According to PBEsol, rhombohedral Dy1 Na1 S2 (R-3m) (under biaxial strain of -2% in the (11-20) plane) has a volume per atom of 21.4 Å^3/atom. At the MACE-MPA-0 (machine-learned potential) level, tetragonal Fe2 Mn1 Pd1 (I4/mmm) (remark: not the ground state; doubtful: it relaxed to a cell whose proportions differ from the given one's by over 8%) shows an enthalpy of formation of 0.04 eV atom⁻¹. At the TM level, orthorhombic Ga1 Nb1 (Cmcm) (-1.5% (010) biaxial strain, out-of-plane dimension fixed) (remark: doubtful: the cell isn't fully relaxed) shows a DOS near EF (about ±0.2 eV) of 0.259 states/eV per atom, a mean Fermi velocity ⟨vF⟩ of 4.728 10⁵ m/s, an elastic strain energy of 11.41 meV per atom and a half-trace of the in-plane stress tensor (compression negative) of -7.336 GPa. According to r2SCAN, cubic S1 Se3 Zn4 (P-43m) has a calculated bandgap of 2.02 eV. At the PET-OMAD-S (machine-learned potential) level, orthorhombic Mo1 N1 Zr1 (Pmn2_1) (remark: without LO-TO splitting) shows a highest optical phonon frequency at Γ of 678 cm⁻¹. At the PET-OMAD-S (machine-learned potential) level, tetragonal Pd3 Sc1 Zn2 (P4/mmm) shows a volume per atom of 14.9 Å^3/atom. At the PET-OMAD-S (machine-learned potential) level, orthorhombic In1 Sn1 Y2 (Amm2) shows a lowest zone-center optical phonon frequency (negative if imaginary) of 65.28 cm⁻¹. At the PBEsol level, rhombohedral Al1 In1 P1 Sb1 (R3m) (+2.4% [1-100] uniaxial strain) shows an elastic strain energy of 3.083 meV per atom and a uniaxial stress (tension positive) of 1.688 GPa. According to HISS, monoclinic Al3 As3 In1 Sb1 (Pm) (lattice fixed to that of InGa3SbAs3) has a calculated bandgap of 1.80 eV. According to rVV10, rhombohedral Bi1 Sn1 Te3 (R-3) has a volume per atom of 36.8 Å^3/atom. According to PBEsol+SOC, orthorhombic As1 Ni6 Sb1 (Cmmm) has a DOS near EF (about ±0.2 eV) of 0.865 states/eV per atom. At the PBEsol level, monoclinic Ac2 I1 N1 Te1 (C2/m) (remark: doubtful) shows a static k value of 14.2.